{"formula": "Sc in place of Al paired with a vacancy of N at the 180° domain wall on (11-20) in wurtzite AlN", "case": "the armchair inversion boundary, charge +1, defect at (0.333, 0.667, 0) and (-0.333, 0.333, 0) of the non-polar parent's cell, one defect per 107 Å² of wall", "xc": "HSE06 on r²SCAN+rVV10 geometries", "remark": "not checked against measurements; uncorrected for its images' field, which can attract the wall", "Eb to the domain wall (positive if attractive) [eV]": 0.287, "absolute value of the defect energy difference between the two domains [eV]": 0.000}
{"formula": "Y substituting for Hf paired with an O vacancy at the 180° domain wall on (010) in polar orthorhombic (Pca2₁) HfO₂", "case": "tetragonal distortion in antiphase across a Pbca-like boundary, polar layers not offset, net charge +1, pair at nonpolar parent coordinates (0, 0, 0) and (0.25, -0.25, 0.25), O site of coordination number 3, 53 Å² of boundary per pair", "xc": "HSE06 on r²SCAN+rVV10 geometries", "remark": "not checked against measurements; uncorrected for its images' field, which can attract the wall", "Eb to the domain wall (positive if attractive) [eV]": 0.023, "absolute value of the defect energy difference between the two domains [eV]": 0.000}
{"formula": "substitutional Mg on the Al site at the 180° domain wall lying in the (101̄0) plane of wurtzite AlN", "case": "zigzag wall with the IDB* structure, biaxial strain ⊥ c = -2%, q = -1, wall area 92 Å²/defect", "xc": "LDA on r²SCAN+rVV10 geometries", "remark": "not checked against measurements; a deeper place may be missing; uncorrected for its images' field, which can attract the wall", "Eb to the domain wall (positive if attractive) [eV]": 0.053}
{"formula": "O vacancy at the 180° domain wall on (110) in polar orthorhombic (Pca2₁) Hf₀.₅Zr₀.₅O₂", "case": "with the tetragonal pattern reversed and the polar layers in register, cations ordered in planes that alternate along c, charge 0, defect at (0.25, 0.25, 0.25) of the non-polar parent's cell, 4-fold O site, one defect per 74 Å² of wall", "xc": "r²SCAN+rVV10", "remark": "not checked against measurements", "Eb to the domain wall (positive if attractive) [eV]": 0.039, "absolute value of the defect energy difference between the two domains [eV]": 0.030}
{"formula": "O vacancy at the 180° domain wall on (100) in polar orthorhombic (Pca2₁) HfO₂", "case": "with the tetragonal pattern reversed and the polar layers in register, charge 0, defect at (0.25, 0.25, 0.25) of the non-polar parent's cell, 4-fold O site, one defect per 51 Å² of wall", "xc": "r²SCAN+rVV10", "remark": "not checked against measurements", "Eb to the domain wall (positive if attractive) [eV]": 0.093, "absolute value of the defect energy difference between the two domains [eV]": 0.000}
{"formula": "Al substituting for Hf at the 180° domain wall on (010) in ferroelectric orthorhombic (Pca2_1) Hf₀.₅Zr₀.₅O₂", "case": "tetragonal pattern preserved, polar layers aligned, layered cation ordering alternating along c, charge state -1, defect at (0, 0, 0) in the nonpolar parent cell, one defect per 53 Å² of wall area", "xc": "r²SCAN+rVV10", "remark": "not checked against measurements; the wall slides freely from some places; the wall is held partway through a step, so it depends on the defects' spacing; uncorrected for its images' field, which can attract the wall", "Eb to the domain wall (positive if attractive) [eV]": 0.382}
{"formula": "wurtzite GaN with a nitrogen vacancy at a 180° domain wall on the (101̄0) plane", "case": "IDB* (zigzag) domain wall, total defect charge q = +1, one per 99 Å² of wall area", "xc": "PBEsol on r²SCAN+rVV10 geometries", "remark": "not checked against measurements; uncorrected for its images' field, which can attract the wall", "Eb to the domain wall (positive if attractive) [eV]": 0.236, "absolute value of the defect energy difference between the two domains [eV]": 0.000}
{"formula": "Y in place of Hf paired with a vacancy of O at the 180° domain wall on (010) in polar orthorhombic (Pca21) Hf0.5Zr0.5O2", "case": "with the tetragonal pattern reversed and the polar layers in register, which is locally Pbca, cations ordered in planes that alternate along c, charge +1, defect at (0, 0, 0) and (0.25, -0.25, 0.25) of the non-polar parent's cell, 3-fold O site, one defect per 53 Å² of wall", "xc": "HSE06 on r²SCAN+rVV10 geometries", "remark": "not checked against measurements; uncorrected for its images' field, which can attract the wall", "Eb to the domain wall (positive if attractive) [eV]": 0.024, "absolute value of the defect energy difference between the two domains [eV]": 0.000}
{"formula": "La substituting for Hf paired with an O vacancy at the 180° domain wall on (100) in polar orthorhombic (Pca2₁) Hf₀.₅Zr₀.₅O₂", "case": "tetragonal displacement pattern reversed, zero shift between polar layers, layered cation ordering alternating along the c axis, defect pair with q = +1 at (0, 0, 0) and (0.25, -0.25, 0.25) in nonpolar parent coordinates, O site of coordination number 3, areal pair density 1/(51 Å²) on the wall", "xc": "PBEsol on r²SCAN+rVV10 geometries", "remark": "not checked against measurements; the defect changes its form as the wall passes; a layer can be half reversed, so the wall's places are only nominal; the defect's form is only metastable; the wall slides freely from some places; uncorrected for its images' field, which can attract the wall", "Eb to the domain wall (positive if attractive) [eV]": 1.344}
{"formula": "O in place of N at the 180° domain wall on (10-10) in wurtzite AlN", "case": "the zigzag inversion boundary IDB*, at +4% biaxial strain across the polar axis, charge +1, one defect per 94 Å² of wall", "xc": "LDA on r²SCAN+rVV10 geometries", "remark": "not checked against measurements; uncorrected for its images' field, which can attract the wall", "Eb to the domain wall (positive if attractive) [eV]": 0.095, "absolute value of the defect energy difference between the two domains [eV]": 0.000}
{"formula": "substitutional Yb on the Al site at the 180° domain wall lying in the (101̄0) plane of wurtzite AlN", "case": "IDB* (zigzag) domain wall, total defect charge q = 0, one per 93 Å² of wall area", "xc": "r²SCAN on r²SCAN+rVV10 geometries", "remark": "not checked against measurements", "Eb to the domain wall (positive if attractive) [eV]": 0.031, "absolute value of the defect energy difference between the two domains [eV]": 0.000}
{"formula": "Al in place of Hf paired with a vacancy of O at the 180° domain wall on (010) in polar orthorhombic (Pca21) HfO2", "case": "with the tetragonal pattern reversed and the polar layers in register, which is locally Pbca, charge +1, defect at (0, 0, 0) and (-0.25, -0.25, 0.25) of the non-polar parent's cell, 3-fold O site, one defect per 53 Å² of wall", "xc": "HSE06 on r²SCAN+rVV10 geometries", "remark": "not checked against measurements; the wall slides freely from some places; uncorrected for its images' field, which can attract the wall", "Eb to the domain wall (positive if attractive) [eV]": -0.027}
{"formula": "Al substituting for Zr paired with an O vacancy at the 180° domain wall on (100) in polar orthorhombic (Pca2₁) ZrO₂", "case": "with the tetragonal pattern reversed and the polar layers in register, charge +1, defect at (0, 0, 0) and (-0.25, -0.25, 0.25) of the non-polar parent's cell, 3-fold O site, one defect per 51 Å² of wall", "xc": "PBEsol on r²SCAN+rVV10 geometries", "remark": "not checked against measurements; the wall slides freely from some places; uncorrected for its images' field, which can attract the wall", "Eb to the domain wall (positive if attractive) [eV]": 0.635}
{"formula": "N in place of O at the 180° domain wall on (010) in polar orthorhombic (Pca21) HfO2", "case": "with the tetragonal pattern reversed and the polar layers in register, which is locally Pbca, charge -1, defect at (0.25, 0.75, 0.25) of the non-polar parent's cell, 3-fold O site, one defect per 53 Å² of wall", "xc": "LDA on r²SCAN+rVV10 geometries", "remark": "not checked against measurements; uncorrected for its images' field, which can attract the wall", "Eb to the domain wall (positive if attractive) [eV]": 0.043, "absolute value of the defect energy difference between the two domains [eV]": 0.000}
{"formula": "Si substituting for Hf at the 180° domain wall on (100) in ferroelectric orthorhombic (Pca2_1) Hf₀.₅Zr₀.₅O₂", "case": "with the tetragonal pattern reversed and the polar layers in register, cations ordered in planes that alternate along c, charge 0, defect at (0, 0, 0) of the non-polar parent's cell, one defect per 51 Å² of wall", "xc": "PBEsol on r²SCAN+rVV10 geometries", "remark": "not checked against measurements; the defect partly reverses its neighbours; the wall doesn't stay at some places; the wall slides freely from some places", "Eb to the domain wall (positive if attractive) [eV]": 0.088}
{"formula": "Sc substituting for Hf at the 180° domain wall on (100) in ferroelectric orthorhombic (Pca2_1) HfO₂", "case": "tetragonal mode preserved across the wall, polar layers in registry, charge state -1, defect at (0, 0, 0) in the nonpolar parent cell, one defect per 51 Å² of wall", "xc": "LDA on r²SCAN+rVV10 geometries", "remark": "not checked against measurements; the fixed cell favours places midway through a step; uncorrected for its images' field, which can attract the wall", "Eb to the domain wall (positive if attractive) [eV]": 0.031}
{"formula": "Si in place of Hf at the 180° domain wall on (010) in polar orthorhombic (Pca21) HfO2", "case": "with the tetragonal pattern reversed and the polar layers in register, which is locally Pbca, charge 0, defect at (0, 0, 0) of the non-polar parent's cell, one defect per 53 Å² of wall", "xc": "r²SCAN on r²SCAN+rVV10 geometries", "remark": "not checked against measurements", "Eb to the domain wall (positive if attractive) [eV]": 0.009, "absolute value of the defect energy difference between the two domains [eV]": 0.000}
{"formula": "Mg substituting for Al paired with O substituting for N at the 180° domain wall on (112̄0) in wurtzite AlN", "case": "armchair-type inversion boundary, defect complex of charge 0 at fractional coordinates (0.333, 0.667, 0) and (-0.333, 0.333, 0) of the nonpolar parent phase, one per 107 Å² of wall", "xc": "PBEsol on r²SCAN+rVV10 geometries", "remark": "not checked against measurements", "Eb to the domain wall (positive if attractive) [eV]": 0.104, "absolute value of the defect energy difference between the two domains [eV]": 0.000}
{"formula": "H in place of O at the 180° domain wall on (010) in polar orthorhombic (Pca21) Hf0.5Zr0.5O2", "case": "with the tetragonal pattern reversed and the polar layers in register, which is locally Pbca, cations ordered in planes that alternate along c, charge +1, defect at (0.25, 0.75, 0.25) of the non-polar parent's cell, 3-fold O site, one defect per 53 Å² of wall", "xc": "PBEsol on r²SCAN+rVV10 geometries", "remark": "not checked against measurements; uncorrected for its images' field, which can attract the wall", "Eb to the domain wall (positive if attractive) [eV]": 0.004, "absolute value of the defect energy difference between the two domains [eV]": 0.000}
{"formula": "substitutional B on the Al site at the 180° domain wall lying in the (213̄0) plane of wurtzite AlN", "case": "IDB* inversion domain boundary, kinks every 2½ unit cells, wall step by motion of these kinks, defect charge 0, 1 defect per 123 Å² of wall", "xc": "r²SCAN+rVV10", "remark": "not checked against measurements", "Eb to the domain wall (positive if attractive) [eV]": 0.217, "absolute value of the defect energy difference between the two domains [eV]": 0.000}